According to r2SCAN+rVV10, the reaction Hf(NEtMe)4 → Hf(NEtMe)3* + NEtMe* (Hf(NEtMe)4 = tetrakis(ethylmethylamido)hafnium) on bare Ru(0001) (1.01 nm² cell) (remark: crowded by its periodic images) has a dTS(Hf–N) of the bond cleaved in the reaction of 2.54 Å and a lower bound on the imaginary frequency of the transition state of 133 1/cm.
At the r2SCAN+rVV10 level, the reaction Hf(NMe2)4 → Hf(NMe2)3* + NMe2* (dissociative adsorption) on bare Al(111) (1.10 nm² cell) (remark: crowded by its periodic images; the saddle covers only part of the step; the saddle may be that of another motion) shows a TS bond length of the Hf–N bond that is cleaved of 4.49 Å and a lower bound on the TS imaginary frequency of 74 1/cm.
According to r2SCAN+rVV10, the reaction Hf(NMe2)4 → Hf(NMe2)3* + NMe2* (dissociative adsorption) on W(110), with half a layer of O in threefold hollows (2×1) (1.13 nm² cell) (remark: crowded by its periodic images; the saddle covers only a later part of the step) has a TS bond length of the Hf–N bond that is cleaved of 2.84 Å and a lower bound on the TS imaginary frequency of 24 1/cm.
At the r2SCAN+rVV10 level, the reaction Hf(NMe2)4 → Hf(NMe2)3* + NMe2* (Hf(NMe2)4 = tetrakis(dimethylamido)hafnium) on bare WC(0001), ending in W (0.88 nm² cell) (remark: crowded by its periodic images) shows a dTS(Hf–N) of the bond cleaved in the reaction of 2.63 Å and a lower bound on the imaginary frequency of the transition state of 185 1/cm.